DFT results

| Compound | Symmetry | Method | Result |
|---|---|---|---|
| C16H11CdIN2O | No. 2 | r2SCAN+rVV10 | nearest neighbours (H–C) 1.08 Å; nearest neighbours (C–O) 1.31 Å; nearest neighbours (N–C) 1.33 Å; nearest neighbours (C–C) 1.34 Å; nearest neighbours (Cd–O) 2.25 Å; nearest neighbours (Cd–I) 2.73 Å |
| C4HClN2S2 | No. 14 | r2SCAN+rVV10 | mean Bader basin volume (C) 9.2 Å³; mean Bader basin volume (H) 5.0 Å³; mean Bader basin volume (N) 18.2 Å³; mean Bader basin volume (S) 24.0 Å³; mean Bader basin volume (Cl) 29.5 Å³ |
| Cr2Zn9Ga3 | No. 164 | r²SCAN | mean Bader charge (Cr) 0.50 e; mean Bader charge (Zn) -0.05 e; mean Bader charge (Ga) -0.18 e |
| MoCrPd6 | No. 123 | r²SCAN | mean Bader charge (Mo) 1.08 e; mean Bader charge (Cr) 0.95 e; mean Bader charge (Pd) -0.34 e |
| Sr2InGa3Al4 | P-4m2 | r²SCAN | quadrupole coupling size (In) 208 MHz; highest NQR line (In) 34.6 MHz |
| La12Ir6Sn | No. 204 | r²SCAN | electrons per atom (filled shells, Sn 5s) 1.5; band centre from the Fermi level (filled shells, Sn 5s) -6.88 eV; electrons per atom (filled shells, Sn 5p) 3.1; band centre from the Fermi level (filled shells, Sn 5p) -1.43 eV |
| C10H15Br2Cl3O | P21 | r2SCAN+rVV10 | distance to the next valence band 0.00 eV |
| ZrGa2-type TiAl2 | - | r²SCAN | interband ε2 (0.5 eV) 59; interband ε2 (0.75 eV) 49; interband ε2 (1 eV) 33; interband ε2 (1.25 eV) 24; interband ε2 (1.5 eV) 23; interband ε2 (2 eV) 23 |